Simulation summary

A surface Hf atom (bonded to 6 O, and to N of the adsorbate; 1.8 Å below the adsorbate-free surface's top heavy atom; one of 2 alike) beside the adsorbed product of the step O-H* + HfCp(NMe2)3 → O-Hf(C5H5)(NMe2)2* + HNMe2 on hydroxylated monoclinic HfO2(-111), with 2.3 terminal OH and 2.3 bridging OH per nm² (coverage 0.76 per nm²) was studied in PBEsol ΔSCF on r2SCAN+rVV10 geometries (remark: its lab check passed, but had no case like this; the product may have lower forms; less sure for a transition metal in a compound), where its Hf 4f7/2 CLS relative to the substrate component equals -0.01 eV.